Computed values

1. tantalum(III) nitride (P-6m2, #187), iodine interstitial defect, most stable, I replaces an N atom and kicks it out, 4 N and 6 Ta around I, host N displaced off lattice sites, I chemical potential from I2 molecules in the gas phase: r2SCAN+rVV10 on rescaled r2SCAN geometries (remark: not checked against measurements; the small cell strains the interstitial, raising its energy) solution energy E_sol excluding zero-point energy 15.97 eV, ZPE-corrected solution energy (ZPE from r2SCAN) 16.02 eV
2. dinickel silicide (Pnma, #62), lithium at the silicon position: PBEsol on r2SCAN geometries (remark: not checked against measurements) dissolution energy of Li with elemental bulk Li and Si as reference states 1.16 eV
3. IrSi (Pnma), Mn on Si's site: r2SCAN meta-GGA (remark: not checked against measurements) dissolution energy of Mn with elemental bulk Mn and Si as reference states 1.81 eV
4. moly disilicide (I4/mmm, #139), antimony interstitial defect: r2SCAN meta-GGA (remark: not checked against measurements; may not be converged with the cell's size; it pushes an atom of Si off its site) solution energy of Sb relative to bulk Sb 7.65 eV
5. titanium disilicide (Fddd, #70), osmium at the titanium position: optB86b-vdW on r2SCAN geometries (remark: not checked against measurements) dissolution energy of Os with elemental bulk Os and Ti as reference states 0.83 eV
6. Pd2Si (P-62m), Co on Si's site, the lowest of the inequivalent sites: r2SCAN meta-GGA (remark: not checked against measurements) dissolution energy of Co with elemental bulk Co and Si as reference states 2.05 eV
7. trinickel silicide (Pm-3m, #221), one Cl atom captured by the Ni monovacancy, Cl coordinated by 4 Ni and 4 Si, vacancy formation energy included, Cl from HCl releasing H2, removed Ni referenced to elemental Ni: r2SCAN meta-GGA (remark: not checked against measurements) solution energy E_sol excluding zero-point energy 4.97 eV, ZPE-corrected solution energy 4.98 eV
8. OsAl (Pm-3m), Fe on Al's site, rich limits set by the pure elements or spontaneous vacancies, ignoring other compounds: PBEsol on r2SCAN geometries (remark: not checked against measurements) Fe impurity formation energy in the Os-rich limit, referenced to bulk Fe 0.26 eV, Fe impurity formation energy in the Al-rich limit, referenced to bulk Fe 0.97 eV
9. RuTi (Pm-3m, #221), silver at the ruthenium position, element-rich limits at μi = μi(pure element) or where a vacancy formation energy reaches zero, other compounds neglected: r2SCAN meta-GGA (remark: not checked against measurements) Ag impurity formation energy in the Ru-rich limit, referenced to bulk Ag 2.72 eV, Ag impurity formation energy in the Ti-rich limit, referenced to bulk Ag 1.03 eV
10. nickel disilicide (Fm-3m, #225), potassium at the silicon position, element-rich limits at μi = μi(pure element) or where a vacancy formation energy reaches zero, other compounds neglected: r2SCAN meta-GGA (remark: not checked against measurements) K impurity formation energy in the Ni-rich limit, referenced to bulk K 4.26 eV, K impurity formation energy in the Si-rich limit, referenced to bulk K 4.43 eV
11. iridium(IV) oxide (P4_2/mnm, #136), germanium at the oxygen position, element-rich limits at μi = μi(pure element) or where a vacancy formation energy reaches zero, other compounds neglected: RPBE on r2SCAN geometries (remark: not checked against measurements) Ge impurity formation energy in the Ir-rich limit, referenced to bulk Ge 3.78 eV, Ge impurity formation energy in the O-rich limit, referenced to bulk Ge 4.69 eV
12. NbB2 (P6/mmm), Sb on Nb's site: RPBE on r2SCAN geometries (remark: not checked against measurements) dissolution energy of Sb with elemental bulk Sb and Nb as reference states 7.24 eV
13. vanadium(III) nitride (P-6m2, #187), silver at the nitrogen position, element-rich limits at μi = μi(pure element) or where a vacancy formation energy reaches zero, other compounds neglected: r2SCAN meta-GGA (remark: not checked against measurements) Ag impurity formation energy in the V-rich limit, referenced to bulk Ag 9.45 eV, Ag impurity formation energy in the N-rich limit, referenced to bulk Ag 12.16 eV
14. dititanium nitride (P4_2/mnm, #136), one Br atom captured by the Ti monovacancy, Br coordinated by 4 N and 5 Ti, vacancy formation energy included, Br from HBr releasing H2, removed Ti referenced to elemental Ti: PBEsol on rescaled r2SCAN geometries (remark: not checked against measurements) solution energy E_sol excluding zero-point energy 4.60 eV, ZPE-corrected solution energy (ZPE from r2SCAN) 4.60 eV
15. zirconium(III) nitride (Fm-3m, #225), helium interstitial defect, preferred site, He with 4 N and 4 Zr as neighbors, referenced to gas-phase He: RPBE on rescaled r2SCAN geometries (remark: not checked against measurements) solution energy E_sol excluding zero-point energy 4.18 eV, ZPE-corrected solution energy (ZPE from r2SCAN) 4.31 eV
16. gallium interstitial in amorphous Zr41Si11N48, seeded in the largest open-volume sites and relaxed, site-averaged: r2SCAN meta-GGA (remark: not checked against measurements; a learned potential made the glass; the glass settled further at some sites) E_sol (ref. bulk Ga) 0.63 eV
17. niobium disilicide (P6_222, #180), one H atom captured by the Nb monovacancy, H coordination: 2 Si + 1 Nb, incl. E_f of the Nb vacancy, μ_H from H2(g), μ_Nb from elemental Nb: PBEsol on rescaled r2SCAN geometries (remark: not checked against measurements) solution energy E_sol excluding zero-point energy 3.98 eV, ZPE-corrected solution energy (ZPE from r2SCAN) 4.03 eV
18. hafnium(IV) carbide (Fm-3m, #225), palladium at the hafnium position, element-rich limits at μi = μi(pure element) or where a vacancy formation energy reaches zero, other compounds neglected: RPBE on r2SCAN geometries (remark: not checked against measurements) Pd impurity formation energy in the Hf-rich limit, referenced to bulk Pd 4.45 eV, Pd impurity formation energy in the C-rich limit, referenced to bulk Pd 3.33 eV
19. isolated Rh atom dissolved in a-SiO2 (OH:Si = 1:6), charge state 0, ground-state site in each structural model, averaged over models: r2SCAN+rVV10 on r2SCAN geometries (remark: not checked against measurements; the glass is a bond-switching model) E_sol (ref. bulk Rh) 3.20 eV, incorporation energy relative to an isolated Rh atom -2.59 eV
20. TiN (Fm-3m), K on Ti's site: optB86b-vdW on r2SCAN geometries (remark: not checked against measurements) dissolution energy of K with elemental bulk K and Ti as reference states 6.80 eV
21. wolfram (Pm-3n, #223), substitutional tin impurity, most stable of the symmetry-inequivalent sites: optB86b-vdW on r2SCAN geometries (remark: not checked against measurements) solution energy of Sn relative to bulk Sn 1.65 eV
22. molybdenum mononitride (Pnma, #62), beryllium interstitial defect: RPBE on r2SCAN geometries (remark: not checked against measurements; the perfect host can distort, which makes this less sure) solution energy of Be relative to bulk Be 1.97 eV
23. Pt (Fm-3m), interstitial He, most stable site, He taken from He gas: RPBE on rescaled r2SCAN geometries (remark: not checked against measurements; run without spin, though r2SCAN would give the crystal moments) solution energy E_sol excluding zero-point energy 4.99 eV, ZPE-corrected solution energy (ZPE from r2SCAN) 5.10 eV
24. an extra Mg atom in amorphous Mo2C, relaxed from the largest voids, mean over sites: RPBE on r2SCAN geometries (remark: not checked against measurements; a learned potential made the glass) E_sol (ref. bulk Mg) 1.86 eV
25. Ti2CN (I4_1/amd, #141), iridium at the nitrogen position, alloy with ordered site occupancies: PBEsol on r2SCAN geometries (remark: not checked against measurements) Ir impurity formation energy, referenced to bulk Ir and N2 8.11 eV
26. trimolybdenum silicide (Pm-3n, #223), silver at the silicon position, element-rich limits at μi = μi(pure element) or where a vacancy formation energy reaches zero, other compounds neglected: r2SCAN meta-GGA (remark: not checked against measurements) Ag impurity formation energy in the Mo-rich limit, referenced to bulk Ag 1.48 eV, Ag impurity formation energy in the Si-rich limit, referenced to bulk Ag 2.81 eV
27. Ir (Fm-3m), Ca on Ir's site: optB86b-vdW on r2SCAN geometries (remark: not checked against measurements) solution energy of Ca relative to bulk Ca 0.41 eV
28. niobium subnitride (P-31m, #162), titanium at the niobium position: RPBE on r2SCAN geometries (remark: not checked against measurements) dissolution energy of Ti with elemental bulk Ti and Nb as reference states -0.68 eV
29. tin interstitial in amorphous Ta2O5, +4 charge state, Fermi level at the middle of the gap, averaged over supercells using the most stable site in each: r2SCAN meta-GGA (remark: not checked against measurements; a learned potential made the glass) E_sol (ref. bulk Sn) -0.74 eV, incorporation energy relative to an isolated Sn atom -3.86 eV
30. zirconium disilicide (Cmcm, #63), palladium interstitial defect: PBEsol on r2SCAN geometries (remark: not checked against measurements) solution energy of Pd relative to bulk Pd -0.16 eV
31. divanadium nitride (P-31m, #162), silver at the nitrogen position, lowest of the nonequivalent sites, elemental-reference or zero-vacancy-energy bounds for the rich limits, equilibrium with other compounds disregarded: PBEsol on r2SCAN geometries (remark: not checked against measurements) Ag impurity formation energy in the V-rich limit, referenced to bulk Ag 5.71 eV, Ag impurity formation energy in the N-rich limit, referenced to bulk Ag 9.08 eV
32. nickel interstitial in amorphous GeSe, charge state 0, ground-state site in each structural model, averaged over models: r2SCAN+rVV10 on r2SCAN geometries (remark: not checked against measurements; a learned potential made the glass) E_sol (ref. bulk Ni) -0.39 eV, incorporation energy relative to an isolated Ni atom -5.23 eV